PuPd3C (Pm-3m) by r2SCAN meta-GGA (remark: doubtful) => lowest optical phonon at the zone centre (negative if imaginary) -65.46 cm⁻¹
LiLa2O3H (Immm), +1.5% shear strain between [100] and [010] by HSE06 hybrid DFT => computed band gap 3.18 eV
Cu2MgCl4 (Aem2), at 1 GPa by r²SCAN0 => computed smallest direct gap 3.933 eV
HoCo₃B₂ (#191) by HSE06 hybrid DFT => largest spin moment on one atom 3.711 μB [lab value: HoCo3B2 (phase not stated): ordered moment 5.08 μB (for Ho, 4.5 K, neutron diffraction)]
SnSe$_{2}$ (R-3m, No. 166) by r²SCAN+rVV10 => energy of formation -0.44 eV per atom [lab value: SnSe2 (P-3m1): formation enthalpy -124.7 kJ/mol (298 K)]
Zn$_{5}$SnSe$_{4}$Te$_{2}$ (Pmm2, No. 25) by DFT (PBEsol) => density 6.579 g/cm³, mean distance to the nearest neighbour 2.723 Å, lattice constant a 3.484 Å, lattice constant b 11.29 Å, lattice constant c 6.527 Å, mean distance from the Zn site to its 6 nearest neighbours 2.767 Å
Ni5Cu7 (P3m1), +1.2% biaxial strain in the (0001) plane by vdW-DF2 => net moment 0.00 μB per atom
In$_{5}$AlP$_{4}$Sb$_{2}$ (P3m1, No. 156) by DFT (PBEsol) => volume 27.4 Å³ per atom
Ge (Ia-3, No. 206) by GFN1-xTB (tight binding) (remark: without LO-TO splitting) => top optical phonon 229 cm⁻¹ [lab value: Ge (diamond type, Fd-3m): highest zone-centre phonon 301 cm⁻¹ (Raman scattering)]
Sr2Ni3 (P-3m1) by SevenNet-l3i5 (machine-learned potential) => lowest optical phonon at the zone centre (negative if imaginary) 54.66 cm⁻¹
RbGdSeS (P2/m, No. 10) by DFT (PBEsol) => hole mass (harmonic mean over directions) 0.421 m_e, shear modulus (Hill average) 24.79 GPa, Young's modulus (Hill average) 61.78 GPa, largest spin moment on one atom 6.929 μB, Poisson's ratio (Hill average) 0.246, longitudinal speed of sound in a polycrystal 3.792 km/s
VFe$_{2}$Ni$_{5}$ (I4/mmm, No. 139) by PET-OMat-S (machine-learned potential) => bulk modulus 176 GPa
Ni12AlAgCu2 (P-1), -1.5% biaxial strain in the (010) plane by DFT (PBEsol) => density of states within about 0.4 eV of the Fermi level 1.281 states/eV per atom, spin polarisation near the Fermi level -41.12 %, largest spin moment on one atom 0.478 μB, energy relative to the unstrained cell 4.280 meV/atom, mean in-plane stress, positive in tension -4.323 GPa
NaCaAs (F-43m, No. 216) by DFT-LDA => computed smallest direct gap 1.841 eV
CrAg3S4 (P-43m) by MACE-MPA-0 (machine-learned potential) => volume 29.9 Å³ per atom
Pd$_{4}$ZnAg$_{2}$ (Immm, No. 71), on the lattice of Pd4Ag2Hg by r2SCAN meta-GGA => density of states within about 0.2 eV of the Fermi level 0.557 states/eV per atom